Computed values

According to DFT (r2SCAN), cubic Ba₂ZrPoO₆ (space group Fm3̄m) has a formation energy of -2.75 eV/atom.